HSE06 with spin-orbit coupling where it matters, over all directions run on h-TiBaO3 finished: electron effective mass = 0.77 m_e; vs observed: TiBaO3 (P4mm): electron mass = 6.5 m_e (n-type)